First-principles data

CuNi2Te4S2 (Cm, No. 8) by SG4 (remark: doubtful: it includes the strain energy of another functional's geometry) -> formation energy referenced to the C2/m phases of Ni2CuTe6 and Ni2CuS6 22.50 meV per atom